Computed values

At the r²SCAN level, TaSiGe (space group P3_112) shows a bulk modulus K of 179 GPa.
According to PET-MAD-S 1.6+D3(BJ) (machine-learned potential), Hf5S8Se2 (space group C2/m) has a bulk modulus K of 35 GPa.
According to Stillinger-Weber (force field), Cd5S3SeTe (space group Imm2) has a bulk modulus K of 55 GPa.
At the GFN1-xTB (tight binding) level, Sn4Si3Ge5 (space group Cm) shows a bulk modulus K of 69 GPa.
According to MACE-MPA-0 (machine-learned potential), Sc6WSb2 (space group P-62m) has a bulk modulus K of 60 GPa.
At the MACE-MPA-0 (machine-learned potential) level, TiFeSi (space group Pnma) shows a bulk modulus K of 164 GPa.
At the PET-MAD-S 1.6 (machine-learned potential) level, Y3AlN (space group Cmcm) shows a bulk modulus K of 69 GPa.
According to r²SCAN, AgAu3Hg4S4 (space group P-1) has a bulk modulus K of 31 GPa.
At the SevenNet-0 (machine-learned potential) level, CeU3B3C5 (space group Pmm2) shows a bulk modulus K of 168 GPa.
According to GGA-PBEsol, Mg2Hg2Se3S (space group Pm) has a bulk modulus K of 51 GPa.
At the SevenNet-l3i5 (machine-learned potential) level, FePb2 (space group I4/mcm) shows a bulk modulus K of 77 GPa.
At the MACE-MPA-0 (machine-learned potential) level, Ni3AuBi8 (space group R-3) shows a bulk modulus K of 62 GPa.
At the GGA-PBEsol level, KFeCl3 (space group C2/m) shows a bulk modulus K of 13 GPa.
At the GGA-PBEsol level, Cu2HgGeS3Se (space group Cm) shows a bulk modulus K of 76 GPa.
According to GGA-PBEsol, Ba3YHf2O9 (space group P-3m1) has a bulk modulus K of 139 GPa.
At the EAM (force field) level, Ti6CoCu5 (space group C2/m) shows a bulk modulus K of 117 GPa.